First-principles data

hexagonal La2O3 (P-3m1), Al on La's site next to Y on La's site, charge -1, spin 1/2, about Cs symmetry, nucleus: La with 7 O at 2.34 to 2.74 Å, 6.64 Å from the atom with the most spin, mean of 2 alike | PBEsol on HSE06 geometries (remark: the isotropic part lacks core polarization) | isotropic HFCC for lanthanum-139: 15.4 MHz | ¹³⁹La dipolar hyperfine term A<sub>dip</sub> (A∥ = A<sub>iso</sub> + 2A_dip): -0.25 MHz